Calculated properties

Task: estimate the LC-ωPBE-D3(BJ)/SMD//B3LYP-D4 result for HF2⁻ attack on a Si(OH)3-OSiH3 cluster representing SiO2 with Si–O bond rupture in aqueous medium (associative attack at 1 molar etchant, with 6 more water molecules included explicitly) (remark: this method missed its lab check).
Answer: free energy of activation ΔG_act (25 °C, max. rise from reactants or any prior minimum) 58.1 kJ mol⁻¹ and base-10 logarithm of the per-bond Eyring rate in s⁻¹ at 25 °C and an etchant concentration of 1 mol L⁻¹ 2.6

Q: What does transition-state theory on HSE06-D3(BJ)//r2SCAN+rVV10 with a ωB97M-V cluster correction give for the etch step (*O)3Si(OH) + H2O(g) + H2O(g) → (*O)2Si(OH)2 + *OH + H2O(g) (H2O breaking the Si-O back bond, with a second H2O as the proton's relay) on low-cristobalite SiO2(101) with 4.9 NH2 per square nanometre (in-plane cell area of 1.63 nm²) (remark: r2SCAN+rVV10 missed its lab check on barriers; a lower path may exist; the surface is metastable, as it has a lower form)?
A: The log10 k (k in s⁻¹, reaction from the adsorbed state, 25 °C) is -17.7, the log10 k (k in s⁻¹, reaction from the adsorbed state, 250 °C) is -5.2 and the log10 k (k in s⁻¹, reaction from the adsorbed state, 600 °C) is 1.4.

Task: estimate the r2SCAN on r2SCAN+rVV10 geometries result for the reaction S-S + HBr → S-Br + H-S of one molecule with one S-S bond in amorphous GeS2 (at one 2.06 Å bond picked as typical, with the attacked S bonded to 2 S, and the leaving S to 1 S and 1 Ge at an angle of 96° to the bond) (remark: not checked against measurements; a learned potential made the glass).
Answer: energy of the pre-reaction complex relative to the gas-phase molecule and the bare glass 0.21 eV

Task: estimate the harmonic transition-state theory on rev-vdW-DF2 result for SiH4(ads) → SiH3(ads) + H(ads) on NiSi2(111) (Si termination, Cl precoverage 7.8 nm⁻²) (A = 1.15 nm²) (remark: this method missed its lab check on clean surfaces' barriers; the surface itself rearranges; the layer rearranges into a higher form than its reference, and a lower one may exist).
Answer: log10(k_f/s⁻¹) at 200 °C -7.6, log10(k_f/s⁻¹) at 300 °C -4.4, log10(k_f/s⁻¹) at 400 °C -2.1, base-10 logarithm of the per-site reverse rate constant in s⁻¹ at 300 °C and unit coverages 7.1 and log10 γ (reaction probability per gas-phase collision with the surface, no blocking by the layer, 300 °C) -16.6

Q: What does RPBE//rev-vdW-DF2 give for the reaction Ni(EtCp)2(g) + SiH3Cl(g) → NiSi(s) + 2 cyclo[C(CHCH3)CHCHCHCH](g) + 2 H2(g) + HCl(g) (remark: this method missed its lab check, putting depositions too far uphill)?
A: The electronic reaction energy ΔE_r is 0.81 eV, the reaction free energy at 200 °C with each gas at 1 bar is -1.41 eV, the reaction free energy at 300 °C with each gas at 1 bar is -1.80 eV and the reaction free energy at 400 °C with each gas at 1 bar is -2.20 eV.

Task: estimate the RPBE on rescaled r2SCAN geometries result for the Mn-H pair (Mn on Ru's site and interstitial H) in Ru (P63/mmc) (96-site supercell, 3.30 Å apart, sharing 3 host neighbours, H beside 6 Ru) (remark: not checked against measurements; the functionals find different magnetic states).
Answer: E_bind (> 0 attractive, < 0 repulsive) 0.023 eV

Q: What does LDA give for wurtzite ZnO with Zr on 2.08% of the cation sites and compensating vacancies on 2.08% of the cation sites (stress-free, one quasi-random Zn46ZrO48 cell) (remark: the same calculation in HSE06 missed its lab check)?
A: The theoretical energy gap (counting any defect levels) is 0.7 eV.

Q: What does PBEsol on HSE06 geometries give for Al on Si's site next to Al on Si's site in 3C-SiC (F-43m) (3C polytype, charge -1, spin 1/2, about C2v symmetry)?
A: The summed spin population Σρ(Al) is 0.05 electrons, the summed spin population Σρ(C) is 0.89 electrons and the summed spin population Σρ(Si) is 0.06 electrons.